First-principles data

TaNbCN (#156), B_{C} defect, 1 in 9 | SCAN (remark: doubtful: it includes the strain energy of another functional's geometry) | substitution energy: 0.67 eV
B20 cobalt monosilicide (#198), Ni_{Co} defect, 1 in 16 | PBE | substitution energy: 0.18 eV